SrBe₃O₄ (#190) by r2SCAN+rVV10 -> stabilisation energy of the self-trapped hole relative to the delocalised hole 0.67 eV, ε_STH − ε_VBM 1.83 eV
MgSnI₄ (#164) by DFT-HSE06 -> calculated Eg (direct) 2.79 eV
3C-silicon carbide, (110) surface plane by r2SCAN+rVV10 -> surface energy σ 3.42 J m-2; vs experiment: SiC (phase not stated): mean surface energy = 2.8 J/m² (ceramic)
B₄AsP₃ (#121), (001) surface plane by DFT-r2SCAN (remark: may be polar) -> surface energy σ 2.27 J m-2
NbMo₄B₂As (#140) by r2SCAN+rVV10 -> mean atomic volume 13.0 Å³/atom
AcGaSi (P-6m2), (21-31) surface by DFT-r2SCAN -> surface energy σ 0.94 J m-2
cesium pertechnetate (CsTcO₄) (#62) by DFT-r2SCAN -> mean atomic volume 20.3 Å³/atom
Ni₆InSb (#225) by r2SCAN, from the elastic constants -> compressional wave speed in the polycrystal 5.45 km s⁻¹, vt (polycrystal) 2.86 km s⁻¹, Debye temperature θD calculated from elastic constants 407 K
CsLuS₂ (#166) by r2SCAN+rVV10 -> mass density 5.66 g/cm3, ΔE vs. competing phases -85 meV atom⁻¹, E_coh 5.00 eV atom⁻¹
SnH₂I(CH₃) by Quantum ESPRESSO (B86bPBE-XDM) -> lattice energy of the crystal (UL) 68.8 kJ mol⁻¹, volume per mole 75.3 cm³/mol, mass density 3.49 g/cm3
LiLu2BCl2 (P-3m1) by the learned potential PET-MAD, at its own relaxed structure and not DFT's -> MLIP-relaxed volume 18.79 Å³/atom, MLIP formation energy (MLIP-relaxed structures) -1.420 eV atom⁻¹, ML-potential decomposition energy (negative if stable, all structures relaxed with the same potential) 68 meV atom⁻¹
Lu5Pd2Bi (I4/mcm) by DFT-r2SCAN -> heat of formation -0.73 eV atom⁻¹
Sr4Ca2Se3Cl6 (C2/m) by r2SCAN+rVV10 -> mass density 3.47 g/cm3, ΔE vs. competing phases 53 meV atom⁻¹, E_coh 4.53 eV atom⁻¹
Mg₂TiNi₂ (#139) by DFT-r2SCAN -> heat of formation -0.27 eV atom⁻¹
1 µm of InP, doped to 3e16 cm⁻³ by VASP (mBJ) -> electrical breakdown voltage 46.0 V, log10 tunneling leakage at breakdown -13.3 A/cm², field required for a hole-initiated impact ionization coefficient of 10⁴/cm 0.437 MV/cm
Th₂RhC₂ (#139) by DFT-r2SCAN -> heat of formation -0.51 eV atom⁻¹
spinel cadmium aluminate by DD-r2SCANH with spin-orbit coupling -> calculated band gap Eg 5.95 eV
Li₂CuSn (#216) by DFT-r2SCAN -> mass density 5.32 g/cm3, ΔE vs. competing phases -11 meV atom⁻¹, E_coh 2.91 eV atom⁻¹, D(EF) 0.25 per eV per atom
La₃ThPO₅ (#156) by DFT-r2SCAN -> heat of formation -3.42 eV atom⁻¹
Ca2PbBi2O9 (R-3) by DFT-r2SCAN -> mass density 6.95 g/cm3, ΔE vs. competing phases 23 meV atom⁻¹, E_coh 4.30 eV atom⁻¹
surface of H₂P–Si–Si(O)–Br dimers strained by +2% by DFT-PBE -> ΔE(strain + steric) 0.77 eV per dimer, ionization potential 5.18 eV
solid solution of 10 mol% AlSb in GaSb, Cd-doped at a level of 10^18.5 cm⁻³, after growth at 525 °C with anion share 0.2 by VASP (PBEsol) -> log₁₀ of the hole density in cm⁻³ 19.13, log₁₀ of the concentration of compensating charges in cm⁻³ 13.64, supersaturation (μ − μ_sat) -0.354 eV
Si-doped InP (4×10¹³ cm⁻³) under +0.6% strain by VASP (r2SCAN) (remark: the next with an even envelope) -> spacing to the next energy level 29.4 meV
MgAl₂Ge₂Se₆ (#121) by DFT-HSE06 -> calculated Eg (direct) 2.73 eV
HfSnGeS6 (P312) by DFT-HSE06 -> calculated Eg (direct) 1.61 eV
Y₄CuSe₃ (#139), (001) surface plane by r2SCAN+rVV10 -> surface energy σ 0.86 J m-2
GaP with 1×10¹³ cm⁻³ Zn at +0.45% strain by VASP (r2SCAN) (remark: the next with an even envelope) -> spacing to the next energy level 26.0 meV
Si_(1−x)Ge_x (x = 30%) doped with 10^19.3 cm⁻³ Ga and grown at 900 °C by VASP (PBEsol) -> log₁₀ of the hole density in cm⁻³ 19.30, log10 concentration at the solubility limit (at./cm³) 20.42, supersaturation (μ − μ_sat) -0.360 eV
As-doped ZnTe (10^17 cm⁻³) grown at 1000 °C with an anion share of 0.95 by our DFT code (r2SCAN) (remark: in holes, at the solubility limit) -> common logarithm of the doping limit per cubic centimetre 19.52
KAlTe₂ (#15) by r2SCAN+rVV10 -> mean atomic volume 35.1 Å³/atom
LiSi₅BO₁₂ (#3) by evGW0 -> calculated band gap Eg 8.75 eV
CsErSiS₄ (#19) by r2SCAN+rVV10 -> mass density 4.16 g/cm3, ΔE vs. competing phases -41 meV atom⁻¹; vs experiment: CsErSiS4 (phase not stated): density = 4.085 g/cm³ (X-ray density, orthorhombic)